Crystal	Symmetry	Method	Remark	Result
Hf₃PtS₃Se₅	#156	rVV10	doubtful: the gap is so narrow that the bands may be inverted	directionally averaged hole effective mass (harmonic mean) 0.279 m0
Ba₆Se₃TeS₂	#12	WC	-	directionally averaged hole effective mass (harmonic mean) 0.427 m0
Al₂Ga₃BP₆	#25	PBEsol+D3	-	directionally averaged hole effective mass (harmonic mean) 0.285 m0
Ca2NBr	R3m	DFT (r2SCAN)	doubtful	directionally averaged hole effective mass (harmonic mean) 2.993 m0
FrAgO₂	#63	mTASK	doubtful	directionally averaged hole effective mass (harmonic mean) 2.338 m0
Cd₂AsI	#122	DFT (r2SCAN)	-	directionally averaged hole effective mass (harmonic mean) 0.625 m0
PbHg2ZnTe4	P-4m2	DFT (r2SCAN)	-	directionally averaged hole effective mass (harmonic mean) 0.644 m0
Cs2K2ZnBi2	R-3m	DFT (LDA)	-	directionally averaged hole effective mass (harmonic mean) 1.129 m0; Hill-averaged shear modulus GH 6.42 GPa; isotropic Young's modulus in the Voigt–Reuss–Hill (VRH) scheme 16.81 GPa; elastic constant C11 25.99 GPa; elastic constant C12 11.36 GPa
Mg₄AsPN₆	#8	rMGGAC	-	directionally averaged hole effective mass (harmonic mean) 1.332 m0
YTlSe₂	#194	MN15-L	-	directionally averaged hole effective mass (harmonic mean) 0.316 m0
SrCaCd₄O₆	#5	DFT (r2SCAN)	doubtful	directionally averaged hole effective mass (harmonic mean) 1.016 m0
LaInF6	Fm-3m	DFT-PBEsol	doubtful	directionally averaged hole effective mass (harmonic mean) 1.478 m0